DFT results

With r2SCAN meta-GGA, we obtain for substitutional Sc on the Ga site at a pure-edge threading dislocation (b = a) in GaN (P6_3mc) (Burgers vector 1/3⟨11-20⟩, line along [0001], glide plane (1-100), core structure: 5/7 ring, one defect per 10.4 Å of line) a d_NN(Sc), bulk, q = 0 of 2.06 Å, a Löwdin charge of Sc in the bulk, charge state 0 of 1.21 e and a relaxation volume in the bulk, charge state 0 of 5.7 Å^3.
Calculations on Sc_Pt at the 60° 1/2⟨110⟩ dislocation in Pt (Fm-3m) (Burgers vector b = 1/2⟨110⟩, ξ = ⟨110⟩, glide on (111), linear defect density of 1 per 8.3 Å) with DFT (PBEsol) yield a nearest-neighbor distance of Sc in the bulk of 2.74 Å and a q_Löwdin(Sc), bulk of 0.24 e.